Computed values

At the SCAN level, PtPb4 (P4/nbm) (at 1.5 GPa) (remark: doubtful: the k-mesh, or the interpolation on it, may be too coarse) shows a density of states within about 0.2 eV of the Fermi level of 0.445 states/eV per atom.
At the r2SCAN+rVV10 level, Ti2TaMoSi4 (Pmm2, orthorhombic) shows a density of states within about 0.2 eV of the Fermi level of 0.386 states/eV per atom.
According to LAK, AlBNAs (R3m) has a density of states within about 0.2 eV of the Fermi level of 0.141 states/eV per atom.
In experiments on unstrained CrTe (NiAs type, P63/mmc), the ordered moment is 2.45 μB (for Cr). At the GGA-PBE level, NiAs-type CrTe (P63/mmc) (-2.4% biaxial strain in the (11-20) plane) shows a density of states within about 0.2 eV of the Fermi level of 0.687 states/eV per atom, a spin polarisation near the Fermi level of 37.87 % and a largest spin moment on one atom of 3.064 μB.
According to GGA-PBEsol, BaSrCd4Si4 (Cm) (+1% biaxial strain in the (001) plane) (remark: doubtful) has a density of states within about 0.2 eV of the Fermi level of 0.323 states/eV per atom.
According to GGA-PBEsol, FeB-type TiSi (Pnma, orthorhombic) (+3% biaxial strain parallel to (010), zero out-of-plane strain) has a density of states within about 0.2 eV of the Fermi level of 0.361 states/eV per atom and a mean in-plane stress, positive in tension of 9.325 GPa.
According to PW91, CoCuGe2 (Pmn21, orthorhombic) has a density of states within about 0.2 eV of the Fermi level of 0.390 states/eV per atom.
According to GGA-PBE, TiSnNbTe6 (Cm, monoclinic) (remark: doubtful) has a density of states within about 0.2 eV of the Fermi level of 0.429 states/eV per atom.
At the GGA-PBEsol level, ZrMoN2 (P-3m1) (remark: doubtful) shows a density of states within about 0.2 eV of the Fermi level of 0.320 states/eV per atom.
At the vdW-DF-C09 level, B2 MgAg (Pm-3m, cubic) ((111) plane strained biaxially by +1.5%) shows a density of states within about 0.2 eV of the Fermi level of 0.288 states/eV per atom, a mean Fermi velocity of 12.96 10⁵ m/s, an energy relative to the unstrained cell of 4.593 meV/atom and a mean in-plane stress, positive in tension of 2.573 GPa.
According to GGA-PBE, TiPtSiGe (Pmc21) (+4.5% biaxial strain in the (001) plane, other dimensions held) has a density of states within about 0.2 eV of the Fermi level of 0.626 states/eV per atom, an energy relative to the unstrained cell of 49.72 meV/atom and a mean in-plane stress, positive in tension of 9.989 GPa.
At the RPBE level, NbTaV2Si4 (Pmmm, orthorhombic) shows a density of states within about 0.2 eV of the Fermi level of 0.581 states/eV per atom.
At the GGA-PBEsol level, TaTiSi2 (Cmmm, orthorhombic) shows a density of states within about 0.2 eV of the Fermi level of 0.509 states/eV per atom.
At the DFT-LDA level, V3Sb2Se3 (P-62m) (+2.4% uniaxial strain along [0001], other dimensions held) shows a density of states within about 0.2 eV of the Fermi level of 0.824 states/eV per atom, a spin polarisation near the Fermi level of 56.58 % and a largest spin moment on one atom of 1.467 μB.
At the LDA (VWN) level, NbCo (P-6m2, hexagonal) shows a density of states within about 0.2 eV of the Fermi level of 1.339 states/eV per atom, a mean Fermi velocity of 3.184 10⁵ m/s, a spin polarisation near the Fermi level of -6.83 % and a largest spin moment on one atom of 0.569 μB.
At the GGA-PBEsol level, Ta2ZrMoC2 (P3m1) shows a density of states within about 0.2 eV of the Fermi level of 0.570 states/eV per atom.
At the GGA-PBEsol level, Co3Cu2 (P3m1, trigonal) ((0001) plane strained biaxially by +2%) shows a density of states within about 0.2 eV of the Fermi level of 0.863 states/eV per atom, a spin polarisation near the Fermi level of -60.26 % and a largest spin moment on one atom of 1.644 μB.
According to LAK, Pd3Ni (C2/c, monoclinic) has a density of states within about 0.2 eV of the Fermi level of 0.687 states/eV per atom, a spin polarisation near the Fermi level of -62.46 % and a largest spin moment on one atom of 1.237 μB.
According to PBEsol+D3(BJ)-ATM, LiZrNbAg (Pmm2, orthorhombic) (+2% biaxial strain parallel to (100), zero out-of-plane strain) has a density of states within about 0.2 eV of the Fermi level of 0.915 states/eV per atom and a mean in-plane stress, positive in tension of 4.199 GPa.
At the revPBE level, Ta2Cu (P4/mmm, tetragonal) shows a density of states within about 0.2 eV of the Fermi level of 0.635 states/eV per atom and a mean Fermi velocity of 4.425 10⁵ m/s.
According to r2SCAN+SOC, Hf2Si2PBr (P4mm, tetragonal) (constrained to the Hf2Si2PCl lattice) (remark: doubtful) has a density of states within about 0.2 eV of the Fermi level of 0.143 states/eV per atom.
According to rev-vdW-DF2, Hf3BC2 (I4/mmm, tetragonal) (at a pressure of 12 GPa) has a density of states within about 0.2 eV of the Fermi level of 0.261 states/eV per atom.
Measurements on unstrained Mn3ZnN (cubic, Pm-3m) find an ordered moment of 1 μB (for Mn, 4.2 K, Mn II site). At the GGA-PBEsol level, Mn3ZnN (Pm-3m, cubic) ((001) plane strained biaxially by -2%) shows a density of states within about 0.2 eV of the Fermi level of 0.788 states/eV per atom, a spin polarisation near the Fermi level of -14.72 %, a largest spin moment on one atom of 1.178 μB, an energy relative to the unstrained cell of 16.24 meV/atom and a mean in-plane stress, positive in tension of -12.33 GPa.
At the LAK level, V3RuCo2Si3 (Imm2, orthorhombic) ((001) plane strained biaxially by +2.4%) shows a density of states within about 0.2 eV of the Fermi level of 0.499 states/eV per atom.
At the r2SCAN meta-GGA level, CuInF4 (Cmmm, orthorhombic) (remark: doubtful) shows a density of states within about 0.2 eV of the Fermi level of 0.243 states/eV per atom and a spin polarisation near the Fermi level of -78.53 %.
According to GGA-PBEsol, MoCr3 (Cmmm, orthorhombic) (uniaxially strained by +2% along [010]) has a density of states within about 0.2 eV of the Fermi level of 0.776 states/eV per atom, a mean Fermi velocity of 4.711 10⁵ m/s, an energy relative to the unstrained cell of 5.016 meV/atom and a uniaxial stress, positive in tension of 6.271 GPa.
At the GGA-PBE level, LaScN2 (P4/mmm, tetragonal) (constrained to the LaLuN2 lattice) (remark: doubtful) shows a density of states within about 0.2 eV of the Fermi level of 0.087 states/eV per atom.
According to vdW-DF-C09, Li3In2 (R-3m) has a density of states within about 0.2 eV of the Fermi level of 0.211 states/eV per atom.
According to PW91, Hf4Al2CN (P-3m1, trigonal) ((0001) plane strained biaxially by -2.4%) has a density of states within about 0.2 eV of the Fermi level of 0.348 states/eV per atom.
At the GGA-PBE level, TiWRu2 (P4/mmm, tetragonal) shows a density of states within about 0.2 eV of the Fermi level of 0.743 states/eV per atom and a mean Fermi velocity of 4.324 10⁵ m/s.
At the GGA-PBEsol level, AuCu3-type ScPd3 (constrained to the LuPd3 lattice) shows a density of states within about 0.2 eV of the Fermi level of 0.670 states/eV per atom, a mean Fermi velocity of 3.627 10⁵ m/s, a shear modulus (Hill average) of 57.29 GPa, a Young's modulus (Hill average) of 149.1 GPa, an elastic constant C11 of 174.9 GPa and an elastic constant C12 of 99.85 GPa.
At the DFT-LDA level, rock-salt VO (Fm-3m) (remark: not the ground state; doubtful) shows a density of states within about 0.2 eV of the Fermi level of 1.098 states/eV per atom and a mean Fermi velocity of 4.677 10⁵ m/s.